Within DFT-r2SCAN, La2Si2P5H(102) in P2_1, no. 4 is found to have a surface energy σ of 0.6 J/m^2.
Within r²SCAN+U, the (012) facet of magnesium nickel manganese fluoride MgNiMnF6 in Pmn2_1, no. 31 is found to have a surface energy σ of 0.8 J/m^2.
Within DFT-r2SCAN, γ-molybdenum monocarbide(10-11) in P-6m2, no. 187 is found to have a surface energy σ of 3.5 J/m^2.
The (131) facet of scandium germanide ScGe3 in Cmcm, no. 63 was studied in DFT-r2SCAN, where its surface energy σ equals 1.0 J/m^2.
Within DFT-PBEsol, Ti5PS4(10-13) in P-6m2, no. 187 is found to have a surface energy σ of 1.7 J/m^2.
NbSeBr3(111) in P2/c, no. 13 was studied in r²SCAN+rVV10, where its surface energy σ equals 0.2 J/m^2.
The (110) surface of Ba2WO5 in P4mm was studied in DFT-r2SCAN (remark: perhaps lowered by a distortion), where its surface energy σ equals 0.7 J/m^2.
Within DFT-r2SCAN, the (112) facet of scandium hafnium boride ScHfB4 in Pmma, no. 51 is found to have a surface energy σ of 2.8 J/m^2.
Within r²SCAN+rVV10, the (110) facet of Sc2CuZn intermetallic in Fm-3m, no. 225 is found to have a surface energy σ of 1.6 J/m^2.
Within DFT-r2SCAN, the (01-11) facet of strontium zinc bismuth hydride SrZnBiH in P3m1, no. 156 (remark: may be polar) is found to have a surface energy σ of 0.7 J/m^2.
Within DFT-PBEsol, the (112) surface of HfCuSi2 in P4/nmm is found to have a surface energy σ of 1.9 J/m^2.
Within DFT-r2SCAN, Li2SiN4S(110) in I-4, no. 82 is found to have a surface energy σ of 1.9 J/m^2.
ScCrTeO6(0001) in P-31c, no. 163 was studied in r²SCAN+U, where its surface energy σ equals 1.2 J/m^2.
Within DFT-r2SCAN, the (100) facet of Nb3W intermetallic in Pmma, no. 51 is found to have a surface energy σ of 2.5 J/m^2.
The (201) facet of zinc cobalt sulfide ZnCoS2 in P-4m2, no. 115 was studied in DFT-r2SCAN (remark: may be polar), where its surface energy σ equals 0.9 J/m^2.
The (20-21) surface of TiSn in P63/mmc was studied in DFT-r2SCAN, where its surface energy σ equals 1.1 J/m^2.